Computed values

DFT (r2SCAN) gives Lu2SrO4 in Cmcm a clamped-ion permittivity ε∞ computed with the r2SCAN functional of 3.93. DFT (r2SCAN) predicts that VZn2BiO6 in Pnma has a clamped-ion permittivity ε∞ computed with the r2SCAN functional of 4.52. DFT (r2SCAN) gives BaSrHfZrO6 in F-43m a clamped-ion permittivity ε∞ computed with the r2SCAN functional of 4.28. DFT (r2SCAN) predicts that Sr3P14 in P2_1/c has a clamped-ion permittivity ε∞ computed with the r2SCAN functional of 7.12. DFT (r2SCAN) predicts that TaNbO4 in C2/m has a clamped-ion permittivity ε∞ computed with the r2SCAN functional of 8.36. DFT (r2SCAN) predicts that Sc4As2O9 in P1 has a clamped-ion permittivity ε∞ computed with the r2SCAN functional of 3.92. DFT (r2SCAN) predicts that AlAuTe2 in Ibam has a clamped-ion permittivity ε∞ computed with the r2SCAN functional of 8.34. DFT (r2SCAN) predicts that K2Sb4O11 in C2/m has a clamped-ion permittivity ε∞ computed with the r2SCAN functional of 3.05. DFT (r2SCAN) predicts that phenakite-type Li2SeO4 has a clamped-ion permittivity ε∞ computed with the r2SCAN functional of 2.44. DFT (r2SCAN) predicts that Sn3WO6 in C2/c has a clamped-ion permittivity ε∞ computed with the r2SCAN functional of 5.32. DFT (r2SCAN) gives BeZn2SrO4 in I-42m a clamped-ion permittivity ε∞ computed with the r2SCAN functional of 3.98. DFT (r2SCAN) gives NbTaO5 in Pnma a clamped-ion permittivity ε∞ computed with the r2SCAN functional of 4.04.